Crystal	Space group	Theory	Polycrystalline longitudinal sound velocity [km/s]	Transverse elastic wave velocity in the polycrystal [km/s]	Debye characteristic temperature from elastic data [K]
BaZnCd	C2/m	DFT-PBEsol	2.747	1.352	150.2
cubic ordered Sr0.75Ca0.25O	P-43m, no. 215	DFT-PBEsol	4.881	2.016	249.4